Computed values

CaRh2O4 (Pnma, No. 62) was studied in r2SCAN+SOC (remark: The undoped crystal's own electrons and holes change the coefficient by 10 μV/K or more up to 10¹⁹ per cm³ at 900 K, and the second set's often at heavier doping and lower temperature too. Those values, of which some even have their sign reversed, hang on the gap, and on giving electrons and holes the same relaxation time. r2SCAN usually makes a gap too narrow. HSE06 gives these bands a gap of 2.76 eV; The holes are so heavy that they may hop rather than move in bands, which the calculation assumes), where its intrinsic a-axis conductivity per unit relaxation time (σa/τ) at T = 900 K equals 0.0058 ×10¹⁸ per Ω m s, its b-axis electrical conductivity per relaxation time σ/τ of the undoped material at 900 K equals 0.0066 ×10¹⁸ per Ω m s and its undoped electrical conductivity over relaxation time along the c axis at 900 K equals 0.0055 ×10¹⁸ per Ω m s.
Electron transport in stibnite (antimony trisulfide) was studied in HSE06+SOC, where its S (900 K, doping 1e+18 cm⁻³) equals -640 μV K⁻¹, its S (900 K, doping 1e+19 cm⁻³) equals -442 μV K⁻¹, its S (900 K, doping 1e+20 cm⁻³) equals -245 μV K⁻¹ and its S (900 K, doping 1e+21 cm⁻³) equals -69 μV K⁻¹.